First-principles data

| crystal | symmetry | functional | result |
|---|---|---|---|
| rhombohedral WSb₆O₁₂ | R-3 | r2SCAN meta-GGA | density 5.84 g/cm³; energy above competing phases 33 meV/atom; cohesive energy 4.59 eV/atom |
| CaY3Te4 | Pm-3m | DFT (PBEsol) | shear modulus 29 GPa; Young's modulus 76 GPa |